Crystal	Space group	Functional	Remark	Result	experiment
AgMoF8	P4/n	r2SCAN+U	the magnetic order is undecided	total magnetic moment per atom 0.10 Bohr magnetons per atom	-
K2Cr2S5	Fdd2	PBE	-	total magnetic moment per atom 0.00 Bohr magnetons per atom	-
defect chalcopyrite In2CdTe4	I-4, no. 82	a learned potential, quasi-harmonic to first order, on a structure that the potential relaxed and DFT didn't	-	thermal expansion coefficient along the c axis at 300 K from a machine-learned potential 7.1 ppm/°C	-
Ac4C2Cl5	Immm, no. 71	r2SCAN+rVV10	-	E_f -1.93 eV per atom	-
Sn2(BF4)F3	C2	r2SCAN+rVV10	-	E_f -2.72 eV per atom	-
Cr2O5	C2/c, no. 15	r²SCAN	-	E_f -1.86 eV per atom	-
Ba2ScTaS6	P-3m1	r2SCAN+rVV10	-	E_f -1.97 eV per atom	-
tetragonal perovskite VPbO3	-	HSE06	-	computed lowest direct bandgap 3.14 eV	-
In2TlF7	Cmmm, no. 65	HSE06	-	computed lowest direct bandgap 5.49 eV; volumetric mass density 6.05 g/cc; decomposition energy (negative if stable) 9 meV per atom	-
Cd3Cu2P10	R3m, no. 160	r²SCAN	-	computed band gap 1.12 eV	-
AgI	Pnma	r²SCAN	-	volumetric mass density 5.72 g/cc; decomposition energy (negative if stable) 35 meV per atom; cohesion energy 2.34 eV per atom	AgI (iodyrite, P63mc): density = 5.7 g/cm³ (calculated from X-ray cell); AgI (phase not stated): cohesive energy = 108.5 kcal/mol (298 K)
KLa2NbO6	P21/c	r²SCAN	-	total magnetic moment per atom 0.00 Bohr magnetons per atom	-